Calculated properties

Within r²SCAN, V_O near the interface of an amorphous Al2O3 layer on bixbyite In2O3(001) (4.1 Å into the amorphous Al2O3 from interface 2, at a site bonded to 3 Al) (remark: one site in one model; shallow levels aren't counted; a nearby site is lower; a lower state of another sort isn't counted; a lower structure may be missing) is found to have a stable net charge for EF anywhere between Ev and Ec of bixbyite In2O3 of 2 e.

The band of the bend of OH bonded to two Zr (the lower in wavenumber of 2 such; one mode per cell) at the reacting site before the step O-H* + O-HfCl3* → (O)2HfCl2* + HCl (earlier: HfCl4 binds at O-H and loses Cl as HCl) on hydroxyl-covered monoclinic ZrO2(-111) with 4.5 bridged OH groups per nm² (1.3 nm² cell) was studied in GGA-PBEsol (remark: not checked against measurements; rough, from few k-points), where its integrated IR absorption intensity per cell, summed over both in-plane polarisations equals 83 km/mol.